HSE03 gives CoMgV4O8 (F-43m) (lattice parameters set to CoMgCr4O8 values) a net magnetic moment μ of 0.79 μB/atom.